DFT results

## Ge3Si (R-3m, No. 166), (0001) biaxial strain, ε = +2%
rev-vdW-DF2 results
cell volume per atom: 23.8 Å^3/atom

## PTaO4 (Cmmm, No. 65)
MACE-MPA-0+D3(BJ) (machine-learned potential) results
formation energy per atom: -2.09 eV per atom